Calculated properties

* clean, distorted cubic TaN(100) surface, surface Ta atom (bonded to 5 N, and to C of the adsorbate; 0.5 Å below the adsorbate-free surface's top heavy atom) beside reacted CF4 (split into CF2 (on Ta) and 2 × F (on Ta)), coverage = 0.65/nm2: RPBE ΔSCF on r2SCAN+rVV10 geometries (remark: its lab check passed, but had no case like this; the thin slab distorts; the surface is metastable, as it has a lower form; the slab is probably too thin, so it may be 0.4 eV off; its calibration, in a metal, may not carry over; other products may be lower) core-level Ta 4f7/2 binding energy (from the Fermi level, calibrated to one measured line) 23.32 eV
* gaseous pentaethoxotantalum (Ta(OEt)5), Ta atom (bonded to 5 O), isolated molecule: r2SCAN ΔSCF on r2SCAN+rVV10 geometries (remark: its lab check passed, but lacked some of these elements; its calibration, in a metal, may not carry over; less sure for a transition metal in a compound) core-level Ta 4f7/2 binding energy (from the vacuum level, calibrated to one measured line) 31.16 eV
* clean (110) surface of tantalum, surface Ta atom (bonded to H and 10 Ta, and to Cl of the adsorbate; 0.1 Å above the adsorbate-free surface's top heavy atom) beside reacted HCl (split into Cl (on Ta) and H (on Ta)), coverage = 0.81/nm2: r2SCAN ΔSCF on r2SCAN+rVV10 geometries (remark: other products may be lower) core-level Ta 4f7/2 binding energy (from the Fermi level, calibrated to one measured line) 22.18 eV, core-level Ta 4f7/2 binding-energy shift (relative to the substrate's own line) 0.62 eV, initial-state part of the Ta 4f7/2 shift (relative to the substrate's own line) 0.72 eV, final-state (screening) part of the Ta 4f7/2 shift (relative to the substrate's own line) -0.10 eV
* clean (110) surface of molybdenum, Ta atom (in Cl4Ta; bonded to 4 Cl, and to 4 Mo of the surface) of the adsorbed product of the step TaCl5 → TaCl4* + Cl*, coverage = 0.89/nm2: r2SCAN ΔSCF on r2SCAN+rVV10 geometries (remark: its lab check passed, but had no case like this; its calibration, in a metal, may not carry over; the product may have lower forms; less sure for a transition metal in a compound) core-level Ta 4f7/2 binding energy (from the Fermi level, calibrated to one measured line) 23.26 eV
* amorphous SiO2 with 4.1 OH groups/nm², Ta atom (in Cl3Ta; bonded to 3 Cl, and to 2 O of the surface) of the adsorbed product of the step O-H* + O-TaCl4* → (O)2TaCl3* + HCl (earlier: TaCl5 binds at O-H and loses Cl as HCl), coverage = 0.69/nm2: PBEsol ΔSCF on r2SCAN+rVV10 geometries (remark: its lab check passed, but had no case like this; one small patch, and a learned potential made the glass; the surface is metastable, as it has a lower form; its calibration, in a metal, may not carry over; the product may have lower forms; less sure for a transition metal in a compound) core-level Ta 4f7/2 binding energy (from the vacuum level of the adsorbate-free surface, calibrated to one measured line) 32.60 eV
* clean NiSi(010) slab (Miller indices referred to the Pnma cell with b shortest), Ta atom (in Cl3Ta; bonded to 3 Cl, and to Si and 2 Ni of the surface) of reacted TaCl5 (split into Cl3Ta (on Ni and Si) and 2 × Cl (on Si)), coverage = 0.89/nm2: r2SCAN ΔSCF on r2SCAN+rVV10 geometries (remark: its lab check passed, but had no case like this; the thin slab distorts; the surface is metastable, as it has a lower form; its calibration, in a metal, may not carry over; other products may be lower; less sure for a transition metal in a compound) core-level Ta 4f7/2 binding energy (from the Fermi level, calibrated to one measured line) 24.38 eV
* amorphous Al2O3 with 7.2 OH groups/nm², Ta atom (bonded to 5 Cl, and to O of the surface) of intact adsorbed TaCl5, coverage = 0.90/nm2: r2SCAN ΔSCF on r2SCAN+rVV10 geometries (remark: its lab check passed, but had no case like this; one small patch, and a learned potential made the glass; the surface is metastable, as it has a lower form; its calibration, in a metal, may not carry over; a bond of the surface opens; less sure for a transition metal in a compound) core-level Ta 4f7/2 binding energy (from the vacuum level of the adsorbate-free surface, calibrated to one measured line) 31.25 eV
* Ru(0001)-p(2×2)-O (θ = 1/4, hcp sites), Ta atom (bonded to 5 Cl, and to O of the surface) of intact adsorbed TaCl5, coverage = 0.99/nm2: PBEsol ΔSCF on r2SCAN+rVV10 geometries (remark: its lab check passed, but had no case like this; its calibration, in a metal, may not carry over; less sure for a transition metal in a compound) core-level Ta 4f7/2 binding energy (from the Fermi level, calibrated to one measured line) 24.39 eV
* (2×2)-O_fcc/Ir(111) at θ_O = 0.25, Ta atom (in C10H28N5Ta; bonded to 5 N, and to O of the surface) of reacted Ta(NMe2)5 (split into C10H28N5Ta (on Ir and O) and 2 × H (on Ir)), coverage = 0.98/nm2: RPBE ΔSCF on r2SCAN+rVV10 geometries (remark: its lab check passed, but had no case like this; its calibration, in a metal, may not carry over; other products may be lower; less sure for a transition metal in a compound) core-level Ta 4f7/2 binding energy (from the Fermi level, calibrated to one measured line) 24.07 eV